First-principles data

Task: estimate the RPBE result for the (001) facet of Pd2Ca3AsP2 (Cmcm) (remark: on the CaPd side of (001), nearest to Pd).
Answer: Ea(H2(g) dissociative adsorption, RPBE) 0.12 eV

Task: estimate the r2SCAN result for HgCu4Dy (F-43m).
Answer: density 11.30 g/cc, decomposition energy (negative if stable) -36 meV per atom and total density of states (TDOS) at EF 0.45 per eV per atom